Simulation summary

rev-vdW-DF2 run on a-InGaZnO4 terminated by OH at an areal density of 6.9 nm⁻², band of the Si-O stretch of O bonded to Ga and Si (mixed with the Ga-O stretch of O bonded to Ga and Si; one mode per cell) at the reacting site before the step O-SiH3* + H2O → O-SiH2(OH)* + H2 (earlier: SiH3(NiPr2) binds at O-H and loses NiPr2 as HNiPr2), cell area 1.2 nm² (remark: such values missed their lab check in r2SCAN+rVV10; one small patch, and a learned potential made the glass) finished: band position (harmonic approximation) = 971 cm⁻¹
PBEsol on r²SCAN+rVV10 geometries run on a free-standing (011) film of 12 cation layers cut from polar orthorhombic (Pca21) ZrO2, polar axis c, with 3 H2O taken up on each face and 1 × (H⁺ taken off on the positive face and H⁺ added on the negative face) per 38 Å² cell (remark: not checked against measurements) finished: surface energy γ (mean of both faces, relative to the crystal and free H2O at 0 K) = -0.24 J m⁻², E_form from bulk monoclinic P21/c and free molecular H2O at 0 K = 4.1 meV per cation
LAK ΔSCF on r²SCAN geometries run on a-InGaZnO (In:Ga:Zn = 1:2:1), O atom (neighbours Ga at 1.81 Å (which has 4 O), Zn at 2.01 Å (4 O), Zn at 2.06 Å (5 O), In at 2.24 Å (7 O)), quenched, defect-free, sample ID 5 (remark: not checked against measurements; a learned potential made the glass) finished: O 1s XPS binding energy shift vs. the mean over O atoms in the defect-free film = -0.54 eV
RPBE//rev-vdW-DF2 run on Cl transfer to the surface (SiH2Cl2* → SiH2Cl* + Cl*) on the Si-terminated Mo3Si(110) slab with a preadsorbed F layer of 14.8 atoms nm⁻², surface cell area 1.35 nm² (remark: the layer has a lower arrangement that the search missed; the surface itself rearranges; counts from the reactant's rearranged layer; the top may be too high, as its layer is in a higher form than the reactant's; may include a further rebuilding of the surface) finished: ETS − E(gas-phase reactant) = 3.58 eV
r2SCAN run on a-In-Zn-O (cation ratio In:Zn = 1:5), O atom (bonded to 2 In and 2 Zn; 3.03 Å from the defect) at an O vacancy (charge +2; the missing O was bonded to 4 Zn; nearest metals Zn at 2.2 Å, Zn at 2.2 Å, Zn at 2.3 Å, Zn at 2.6 Å and In at 2.9 Å) (remark: not checked against measurements; a learned potential made the glass; without the cell's charged background, about 0.2 eV higher per unit of positive charge; with the core hole its sign may differ) finished: O 1s XPS binding energy shift (initial-state approximation) referenced to the mean of all O sites in the defect-free film = 0.01 eV, defect-induced initial-state shift in the O 1s binding energy of the same atom = 0.06 eV
transition-state theory on r²SCAN+rVV10 run on glassy Hf2Si2O5N2, reaction Si-N + HCl → Si-Cl + H-N of one molecule with one Si-N bond, for one 1.75 Å bond between the attacked Si (bound to 2 O, 2 N) and the leaving N (bound to 3 Si, at 110° and 120° to the bond), selected for a low-energy transition state (remark: not checked against measurements; a learned potential made the glass; other bonds change too; the search is unsure in glasses with a metal; the attacked bond doesn't fully break; a higher saddle may lie on the way; no tunnelling or back reaction) finished: log10 of the rate in s⁻¹, normalized per bond, at the equilibrium gas loading for 1 bar and 400 °C = -5.0, log10 of the rate in s⁻¹, normalized per bond, at the equilibrium gas loading for 1 bar and 900 °C = -0.7
HSEsol run on alpha-quartz SiO2, Al–Li complex (Al_Si–Li_i), lowest-energy configuration for each charge state (remark: not checked against measurements) finished: (0/+) thermodynamic transition level above the valence band edge = 0.24 eV, pressure derivative of the (+1/0) level position above the valence-band maximum = 17 meV/GPa, pressure dependence of the (+1/0) level depth below EC, d(EC − ET)/dP = 87 meV/GPa
RPA@PBEsol//r²SCAN+rVV10 run on H-capped 4H-SiC(0001) with 6.1 H per nm² swapped for I (one H on every top Si before exchange), reaction H(surface) + HI(g) → I(surface) + H2(g), 0.98 nm² surface cell (remark: r2SCAN+rVV10 missed its lab check on metals; on the hexagonally stacked one of this polytype's two terraces) finished: average reaction energy from zero to this coverage = -0.44 eV
r2SCAN run on arsenic solute at the Σ3[1-10](112) symmetrical tilt grain boundary in body-centered cubic molybdenum, Mo-site substitution at the loosest site, GB area per solute 0.73 nm² (remark: this method missed its lab check) finished: segregation energy ΔE_seg from a bulk Mo substitutional site (negative if bound) = -0.21 eV
r2SCAN run on AlN, O–Sc complex (O_N–Sc_Al), lowest-energy configuration for each charge state (remark: not checked against measurements) finished: lowest eigenvalue of the elastic dipole tensor in charge state -1, with the Fermi level at the VBM (positive for lattice expansion) = 9.2 eV, elastic dipole tensor, middle principal component, q = -1, EF at VBM, positive if the defect expands the lattice = 19.1 eV, largest principal value of the elastic dipole tensor in charge state -1 with the Fermi level at the VBM (positive for lattice expansion) = 21.2 eV
ωB97X-D3(BJ) run on gaseous MgCp2(OH2)⁺, doublet, cation of: aquabis(cyclopentadienyl)magnesium finished: q_Hirshfeld(Mg) = 0.51 e, least positive Hirshfeld charge on one cyclopentadienyl ligand = -0.09 e, most positive Hirshfeld charge on one cyclopentadienyl ligand = 0.34 e, Hirshfeld charge of the water ligand = 0.24 e, net Hirshfeld spin population at the Mg site = 0.02, lowest Hirshfeld spin population on one cyclopentadienyl ligand = 0.15
PBEsol ΔSCF on r²SCAN+rVV10 geometries run on bare Ta(110), C atom (in C5H12AlO; bonded to H, O and 2 C) of reacted AlMe2(OiPr) (split into C5H12AlO (on Ta) and H (on Ta)), coverage 0.81 per nm² (remark: not checked against measurements; other products may be lower) finished: core-level C 1s binding-energy shift (relative to C bonded to H, O and 2 C in gaseous AlMe2(OiPr), after adding the adsorbate-free surface's work function) = -0.37 eV